Calculated properties

With HSE06 on r2SCAN geometries, we obtain for an O atom (bonded to 4 Zn at 1.92 to 2.14 Å) in non-crystalline In-Zn oxide of metal composition In:Zn = 1:2 (melt-quench model no. 7, without defects) (remark: such values missed their lab check; a learned potential made the glass; the sign means little, as η is near 1) a ¹⁷O C_Q of 2.39 MHz. Calculations on a nearest-neighbor B_Al–V_N pair in w-AlN (charge +2, spin 1/2, about Cs symmetry, nucleus: Al with 3 N at 1.84 to 1.85 Å, with the most spin, mean of 2 alike) with HSE06 yield a ²⁷Al quadrupolar coupling constant of 21.2 MHz, an EFG asymmetry parameter η of 0.17, a Voronoi spin population of the atom of 0.254 electrons, a Ns↑ − Ns↓ in the atom's PAW sphere of 0.011 electrons, a Np↑ − Np↓ in the atom's PAW sphere of 0.037 electrons and a Nd↑ − Nd↓ in the atom's PAW sphere of 0.008 electrons. With r2SCAN+rVV10, we obtain for the band of the symmetric Si-C stretch of CH3 bonded to Si (one mode per cell) at the reacting site after the step SiMe3(NMe2) → SiMe3* + NMe2* on Cu(111) (clean) (in-plane cell area of 0.9 nm²) (remark: the product may have lower forms) an average length of the stretching bonds of 1.895 Å and a longitudinal Cartesian force constant between the bonded atoms of 12.4 eV/Å². Calculations on an MFM capacitor at 0 V (ferroelectric: tetragonal P4mm PbZr0.5Ti0.5O3 (001), both electrodes: Cr (001)) (16 cation planes thick, ending in (Zr,Ti)O2 below and PbO above, ordered alloy, bcc Cr strained to fit the film, abrupt single-domain model, at the bottom electrode) with r2SCAN+rVV10 (remark: this method missed its lab check; sensitive to spin; carriers spilled into the film in r2SCAN+rVV10, so barriers and fields reflect a pinned band edge, not the interface; electrons in the film probably pin an interface's barrier; includes any change in the interface's bonding) yield a change in electron barrier height on polarisation reversal (pointing away from the electrode minus towards it) of 0.58 eV.